M'-type lutetium tantalate, at 5 GPa
functional: HSE06@PBE
calculated band gap: 5.97 eV

fcc nickel
functional: PBEsol
magnetization M: 0.65 μB per atom
measured: saturation moment per atom = 0.606 μB (fcc, 0 K)

MnN (manganese mononitride) (Fm-3m)
functional: MACE-MPA-0 (machine-learned potential)
remark: not the ground state
Hill shear modulus: 68.07 GPa
E_Hill: 165.8 GPa
elastic stiffness constant C11: 176.6 GPa
elastic stiffness constant C12: 58.57 GPa
elastic stiffness constant C44: 74.89 GPa
Poisson's ratio (Hill): 0.218

Sr3Hf2SnO9 (P4/mmm), +1.8% shear strain between [110] and [001]
functional: r2SCAN
calculated band gap: 3.35 eV

Ag3CuIn8 (C222), -4.5% biaxial strain in the (001) plane
functional: r2SCAN
mean in-plane stress σ_∥ (positive = tensile): -7.662 GPa

B2 nickel monoaluminide
functional: r2SCAN
remark: doubtful: it includes the strain energy of another functional's geometry
relative energy E_rel (reference: Amm2 structure): -213.5 meV atom⁻¹

Cu3Cl2Br (I4/mmm)
functional: PBEsol
min. optical phonon freq. at Γ (imag. as negative): -50.59 1/cm
relative permittivity ε_r (electronic contribution, averaged over directions): 7.694
direction-averaged n(0): 2.774

Ag2CoSn (Pm)
functional: PBEsol
volume per atom: 16.4 Å^3/atom

Li4OI2, sheet, +1.5% biaxial strain in its plane
functional: PW91
calculated minimum vertical band gap: 4.555 eV

MnPbCl6 (R3)
functional: LDA
volume per atom: 23.3 Å^3/atom

YFe2Si2 (I4/mmm), +2% biaxial strain in the (001) plane, other dimensions held
functional: PBEsol
near-Fermi-level density of states (DOS, window half-width ≈ 0.2 eV): 0.880 states/eV per atom
mean in-plane stress σ_∥ (positive = tensile): 6.555 GPa

CoNiZnSn (P4mm)
functional: rSCAN
magnetization M: 0.25 μB per atom